Calculated properties

CaTaBO5 [#15]
functional: DFT-r2SCAN
electron effective mass mn* (density of states): 1.8 m_0
effective density of states for electrons at T = 300 K: 6.2e+19 per cm³
CB1–CB2 separation: 0.58 eV
hole effective mass mh*: 3.3 m_0
hole DOS effective mass: 5.1 m_0
effective valence band density of states (300 K): 2.9e+20 per cm³

C14H15NO4 [#15]
functional: r2SCAN+rVV10
electron effective mass mn* (density of states): 3.5 m_0
effective density of states for electrons at T = 300 K: 1.7e+20 per cm³
CB1–CB2 separation: 0.04 eV
hole effective mass mh*: 2.7 m_0
hole DOS effective mass: 5.1 m_0
effective valence band density of states (300 K): 2.9e+20 per cm³

NaTi2(AsO4)3 [R-3c]
functional: DFT-r2SCAN
electron effective mass mn* (density of states): 7.1 m_0
effective density of states for electrons at T = 300 K: 4.8e+20 per cm³
CB1–CB2 separation: 0.08 eV
hole effective mass mh*: 2.1 m_0
hole DOS effective mass: 2.4 m_0
effective valence band density of states (300 K): 9.5e+19 per cm³

Rb2Fe(SO4)2·6H2O [P21/c]
functional: r2SCAN+U
electron effective mass mn* (density of states): 7.4 m_0
effective density of states for electrons at T = 300 K: 5.1e+20 per cm³
spacing of the two lowest conduction bands in the spin channel of the CBM: 0.00 eV
spin splitting between the conduction band edges: 0.02 eV
hole DOS effective mass: 23 m_0
effective valence band density of states (300 K): 2.7e+21 per cm³

LaPmO2Br2 [#99]
functional: r2SCAN+rVV10
electron effective mass mn* (density of states): 0.83 m_0
effective density of states for electrons at T = 300 K: 1.9e+19 per cm³
CB1–CB2 separation: 0.53 eV
hole effective mass mh*: 1.5 m_0
hole DOS effective mass: 2.7 m_0
effective valence band density of states (300 K): 1.1e+20 per cm³

LuP3O9 [Cc]
functional: DFT-r2SCAN
electron effective mass mn* (density of states): 0.54 m_0
effective density of states for electrons at T = 300 K: 9.9e+18 per cm³
CB1–CB2 separation: 1.20 eV
hole effective mass mh*: 6.4 m_0
hole DOS effective mass: 11 m_0
effective valence band density of states (300 K): 8.9e+20 per cm³

K2Hg3Sn2S8 [Aea2]
functional: r2SCAN+rVV10
electron effective mass mn* (density of states): 0.38 m_0
effective density of states for electrons at T = 300 K: 5.9e+18 per cm³
CB1–CB2 separation: 0.52 eV
hole effective mass mh*: 0.97 m_0
hole DOS effective mass: 0.92 m_0
effective valence band density of states (300 K): 2.2e+19 per cm³

Ag2CdTiS4 [#121]
functional: DFT-r2SCAN
electron effective mass mn* (density of states): 1.3 m_0
effective density of states for electrons at T = 300 K: 3.6e+19 per cm³
CB1–CB2 separation: 0.47 eV
hole effective mass mh*: 1.5 m_0
hole DOS effective mass: 3.5 m_0
effective valence band density of states (300 K): 1.6e+20 per cm³

AgAuAl2O4 [#187]
functional: DFT-r2SCAN
electron effective mass mn* (density of states): 0.71 m_0
effective density of states for electrons at T = 300 K: 1.5e+19 per cm³
CB1–CB2 separation: 1.52 eV
hole effective mass mh*: 0.73 m_0
hole DOS effective mass: 3.9 m_0
effective valence band density of states (300 K): 1.9e+20 per cm³

Ba2I3Br [#12]
functional: r2SCAN+rVV10
electron effective mass mn* (density of states): 1.2 m_0
effective density of states for electrons at T = 300 K: 3.2e+19 per cm³
CB1–CB2 separation: 0.31 eV
hole effective mass mh*: 4.0 m_0
hole DOS effective mass: 3.8 m_0
effective valence band density of states (300 K): 1.8e+20 per cm³

TlPbPmBr6 [P-31c]
functional: r2SCAN+rVV10
electron effective mass mn* (density of states): 5.3 m_0
effective density of states for electrons at T = 300 K: 3e+20 per cm³
CB1–CB2 separation: 0.00 eV
hole effective mass mh*: 1.0 m_0
hole DOS effective mass: 0.98 m_0
effective valence band density of states (300 K): 2.4e+19 per cm³

Sr5Sb3F [#140]
functional: r2SCAN+rVV10
electron effective mass mn* (density of states): 1.1 m_0
effective density of states for electrons at T = 300 K: 2.8e+19 per cm³
CB1–CB2 separation: 0.29 eV
hole effective mass mh*: 0.46 m_0
hole DOS effective mass: 0.87 m_0
effective valence band density of states (300 K): 2e+19 per cm³

ZnInGaSe4 [I-4]
functional: r2SCAN+rVV10
electron effective mass mn* (density of states): 0.15 m_0
effective density of states for electrons at T = 300 K: 1.5e+18 per cm³
CB1–CB2 separation: 1.16 eV
hole effective mass mh*: 0.67 m_0
hole DOS effective mass: 1.8 m_0
effective valence band density of states (300 K): 6.2e+19 per cm³

TlCdO(AsO4) [#15]
functional: DFT-r2SCAN
electron effective mass mn* (density of states): 0.26 m_0
effective density of states for electrons at T = 300 K: 3.3e+18 per cm³
CB1–CB2 separation: 3.71 eV
hole effective mass mh*: 1.9 m_0
hole DOS effective mass: 2.0 m_0
effective valence band density of states (300 K): 7.3e+19 per cm³

MnInCl2F [#123]
functional: r2SCAN+U
electron effective mass mn* (density of states): 0.30 m_0
effective density of states for electrons at T = 300 K: 4.2e+18 per cm³
spacing of the two lowest conduction bands in the spin channel of the CBM: 1.20 eV
hole effective mass mh*: 0.50 m_0
hole DOS effective mass: 0.49 m_0
effective valence band density of states (300 K): 8.6e+18 per cm³

AcTc2O8I [#164]
functional: DFT-r2SCAN
electron effective mass mn* (density of states): 2.7 m_0
effective density of states for electrons at T = 300 K: 1.1e+20 per cm³
CB1–CB2 separation: 0.00 eV
hole effective mass mh*: 28 m_0
hole DOS effective mass: 32 m_0
effective valence band density of states (300 K): 4.5e+21 per cm³

Sr2CoPdO5 [#36]
functional: r2SCAN+U
electron effective mass mn* (density of states): 3.3 m_0
effective density of states for electrons at T = 300 K: 1.5e+20 per cm³
spacing of the two lowest conduction bands in the spin channel of the CBM: 0.31 eV
hole effective mass mh*: 10 m_0
hole DOS effective mass: 7.6 m_0
effective valence band density of states (300 K): 5.2e+20 per cm³

ScCrO4 [#20]
functional: r2SCAN+U
electron effective mass mn* (density of states): 1.7 m_0
effective density of states for electrons at T = 300 K: 5.3e+19 per cm³
spacing of the two lowest conduction bands in the spin channel of the CBM: 0.48 eV
spin splitting between the conduction band edges: 1.05 eV
hole effective mass mh*: 4.7 m_0
hole DOS effective mass: 5.6 m_0

CeAc2UO8 [#10]
functional: DFT-r2SCAN
electron effective mass mn* (density of states): 3.9 m_0
effective density of states for electrons at T = 300 K: 1.9e+20 per cm³
CB1–CB2 separation: 0.06 eV
hole effective mass mh*: 1.4 m_0
hole DOS effective mass: 1.9 m_0
effective valence band density of states (300 K): 6.5e+19 per cm³

CoGeOSe [Pca21]
functional: DFT-r2SCAN
electron effective mass mn* (density of states): 4.2 m_0
effective density of states for electrons at T = 300 K: 2.2e+20 per cm³
spacing of the two lowest conduction bands in the spin channel of the CBM: 0.09 eV
hole effective mass mh*: 2.2 m_0
hole DOS effective mass: 3.3 m_0
effective valence band density of states (300 K): 1.5e+20 per cm³

Rb5OIBr2 [#71]
functional: r2SCAN+rVV10
electron effective mass mn* (density of states): 0.38 m_0
effective density of states for electrons at T = 300 K: 5.9e+18 per cm³
CB1–CB2 separation: 1.28 eV
hole effective mass mh*: 1.4 m_0
hole DOS effective mass: 6.5 m_0
effective valence band density of states (300 K): 4.1e+20 per cm³

K2Zn2Te2S [C2/m]
functional: r2SCAN+rVV10
electron effective mass mn* (density of states): 0.72 m_0
effective density of states for electrons at T = 300 K: 1.5e+19 per cm³
CB1–CB2 separation: 1.28 eV
hole effective mass mh*: 0.65 m_0
hole DOS effective mass: 1.8 m_0
effective valence band density of states (300 K): 6.2e+19 per cm³

C6H7N3O [#15]
functional: r2SCAN+rVV10
electron effective mass mn* (density of states): 3.6 m_0
effective density of states for electrons at T = 300 K: 1.7e+20 per cm³
CB1–CB2 separation: 0.00 eV
hole effective mass mh*: 6.5 m_0
hole DOS effective mass: 7.1 m_0
effective valence band density of states (300 K): 4.7e+20 per cm³

C16H13ClINO [#2]
functional: r2SCAN+rVV10
electron effective mass mn* (density of states): 6.1 m_0
effective density of states for electrons at T = 300 K: 3.8e+20 per cm³
CB1–CB2 separation: 0.03 eV
hole effective mass mh*: 4.8 m_0
hole DOS effective mass: 4.3 m_0
effective valence band density of states (300 K): 2.3e+20 per cm³

Cs2CaZnAs2 [#72]
functional: r2SCAN+rVV10
electron effective mass mn* (density of states): 0.55 m_0
effective density of states for electrons at T = 300 K: 1e+19 per cm³
CB1–CB2 separation: 0.30 eV
hole effective mass mh*: 1.5 m_0
hole DOS effective mass: 4.6 m_0
effective valence band density of states (300 K): 2.5e+20 per cm³

Sc(H2PO4)3 [#161]
functional: DFT-r2SCAN
electron effective mass mn* (density of states): 7.3 m_0
effective density of states for electrons at T = 300 K: 5e+20 per cm³
CB1–CB2 separation: 0.00 eV
hole effective mass mh*: 8.5 m_0
hole DOS effective mass: 6.8 m_0
effective valence band density of states (300 K): 4.5e+20 per cm³

Cs3GdO3 [#12]
functional: r2SCAN+rVV10
electron effective mass mn* (density of states): 0.55 m_0
effective density of states for electrons at T = 300 K: 1e+19 per cm³
spacing of the two lowest conduction bands in the spin channel of the CBM: 1.41 eV
hole effective mass mh*: 11 m_0
hole DOS effective mass: 11 m_0
effective valence band density of states (300 K): 9.3e+20 per cm³

Cs2NaCuF6 [#225]
functional: DFT-r2SCAN
electron effective mass mn* (density of states): 6.8 m_0
effective density of states for electrons at T = 300 K: 4.4e+20 per cm³
spacing of the two lowest conduction bands in the spin channel of the CBM: 0.03 eV
hole effective mass mh*: 14 m_0
hole DOS effective mass: 12 m_0
effective valence band density of states (300 K): 1.1e+21 per cm³

AgPdF4 [#12]
functional: DFT-r2SCAN
electron effective mass mn* (density of states): 2.4 m_0
effective density of states for electrons at T = 300 K: 9.5e+19 per cm³
spacing of the two lowest conduction bands in the spin channel of the CBM: 0.58 eV
hole effective mass mh*: 2.6 m_0
hole DOS effective mass: 4.7 m_0
effective valence band density of states (300 K): 2.5e+20 per cm³

C14H16N2NiO6 [#14]
functional: r2SCAN+rVV10
electron effective mass mn* (density of states): 3.0 m_0
effective density of states for electrons at T = 300 K: 1.3e+20 per cm³
spacing of the two lowest conduction bands in the spin channel of the CBM: 0.00 eV
spin splitting between the conduction band edges: 0.01 eV
hole effective mass mh*: 17 m_0
hole DOS effective mass: 9.4 m_0

KNaTl2Cl8 [#82]
functional: r2SCAN+rVV10
electron effective mass mn* (density of states): 0.59 m_0
effective density of states for electrons at T = 300 K: 1.1e+19 per cm³
CB1–CB2 separation: 0.85 eV
hole effective mass mh*: 5.8 m_0
hole DOS effective mass: 12 m_0
effective valence band density of states (300 K): 1.1e+21 per cm³

AmHf(BO3)2 [#167]
functional: DFT-r2SCAN
electron effective mass mn* (density of states): 0.35 m_0
effective density of states for electrons at T = 300 K: 5.3e+18 per cm³
spacing of the two lowest conduction bands in the spin channel of the CBM: 0.27 eV
spin splitting between the conduction band edges: 0.22 eV
hole DOS effective mass: 45 m_0
effective valence band density of states (300 K): 7.6e+21 per cm³